Within rev-vdW-DF2//r²SCAN+rVV10, the reaction O-H* + O-Zr(NMe2)3* → (O)2Zr(NMe2)2* + HNMe2 (later ligand exchange; following O-H* + Zr(NMe2)4 → O-Zr(NMe2)3* + HNMe2; the grafted Zr is bonded to one O and one OH of the surface) on α-cristobalite SiO2(101) surface with 4.9 single silanol groups/nm² (lateral cell size 1.63 nm²) (remark: not checked against measurements; the starting surface has a lower form) is found to have an energy of the separated products relative to the initial state of -0.18 eV, a reaction energy at the most stable site found, to the separated products of -0.31 eV, a reaction energy to the adsorbed products, before desorption of -1.05 eV and a desorption energy of the gaseous byproduct of 0.87 eV. The reaction Si-C + H2S → Si-SH + H-C of one molecule with one Si-C bond in amorphous Si-O-C network in which 9% of the atoms are C and none are H (model stoichiometry Si42C10O64) (scission of one typical 1.88 Å bond, first shell of attacked Si: 2 O + 2 C, of departing C: 4 Si, Si–C–Si angles involving this bond 87°, 109° and 139°) was studied in PBE0-D3(BJ) on r²SCAN+rVV10 geometries (remark: the same calculation in r2SCAN+rVV10 missed its lab check on reaction energies; the glass is a bond-switching model), where its product-state energy with the free molecule plus empty glass as the zero of energy (negative = more stable) equals 1.20 eV. the reaction CCCH2CH2CHO* + O* → CCCH2CH2CO* + OH* on Ir(100) was studied in optB88-vdW//rev-vdW-DF2 (remark: not checked against measurements), where its reaction energy relative to isolated adsorbed species, without coadsorbate interactions equals -0.77 eV. Within optB88-vdW//rev-vdW-DF2, CH3CH(CH2)OH(ads) → CH3C(CH2)OH(ads) + H(ads) on the Pt(111) surface (remark: not checked against measurements) is found to have a reaction energy relative to isolated adsorbed species, without coadsorbate interactions of -0.28 eV. The ligand transfer F* + SiCl(CH3)3 → Cl* + SiF(CH3)3, which hands Cl to a top Hf atom (originally bonded to 5 F and 3 O) on F-covered monoclinic HfO2(-111), 18.3 F atoms/nm² (A = 1.31 nm² per surface cell) was studied in ωB97M-V//r²SCAN+rVV10 (remark: not checked against measurements; a surface atom is also pulled from its site; the starting site has a lower form; the surface is metastable, as it has a lower form), where its reaction energy before product desorption, relative to the separated reactants equals 0.16 eV. Within RPBE//r²SCAN+rVV10, the reaction O-H* + (O)2HfCl2* → (O)3HfCl* + HCl (later ligand exchange; following O-H* + HfCl4 → O-HfCl3* + HCl and then O-H* + O-HfCl3* → (O)2HfCl2* + HCl; the grafted Hf is bonded to two O and one OH of the surface) on hydroxylated α-Al2O3(0001), with 15.3 bridging OH per nm² (1.37 nm² cell) (remark: not checked against measurements) is found to have an energy of reaction to the separated products, best of the sites examined of 0.91 eV. The etch step (*Ge)GeCl3 → *GeCl + GeCl2(g) (GeCl2 leaving; once the site has reacted with 2 HCl) on Ge(111), with one H on each top Ge atom (1.25 nm² cell) was studied in r²SCAN+rVV10 (remark: this method missed its lab check on desorption; may include the relief of strain in an etched pit), where its reaction energy (products separated) equals 0.97 eV. the reaction HfH(NH2)CpCl2* → Hf(NH2)CpCl2* + H* on Hf/N-terminated HfN(100) was studied in rev-vdW-DF2 (remark: this method puts whole depositions too far uphill), where its reaction energy relative to isolated adsorbed species, without coadsorbate interactions equals 0.30 eV. the dissociation of adsorbed HCOOH into adsorbed CHOH and O on C6H6-precovered Mo(110) (1.7 C6H6 per nm²) (lateral cell area: 1.75 nm²) was studied in r²SCAN+rVV10//rev-vdW-DF2 (remark: not checked against measurements), where its reaction energy relative to isolated adsorbed species, without coadsorbate interactions equals -1.15 eV. Within optB88-vdW//rev-vdW-DF2, RuH(PF3)2* → RuH(PF3)* + PF3* on Si-precovered (12.3 nm⁻²) Ru/Si-terminated CsCl-type RuSi(110) (lateral cell area: 0.97 nm²) (remark: this method puts whole depositions too far uphill; the surface itself rearranges) is found to have a reaction energy relative to isolated adsorbed species, without coadsorbate interactions of 0.36 eV. breakdown of CH2CH already adsorbed on Si/Ti-terminated Ti5Si3(0001) into CH2* and CH* was studied in RPBE//rev-vdW-DF2 (remark: not checked against measurements; the program warned about an electronic state), where its reaction energy relative to isolated adsorbed species, without coadsorbate interactions equals -0.36 eV. the reaction Ru(C6H6)* → Ru* + C6H6* on Al/Ru-terminated RuAl(110) was studied in r²SCAN+rVV10//rev-vdW-DF2 (remark: this method puts whole depositions too far uphill; the slab's lower magnetic state isn't used), where its reaction energy relative to isolated adsorbed species, without coadsorbate interactions equals 0.46 eV.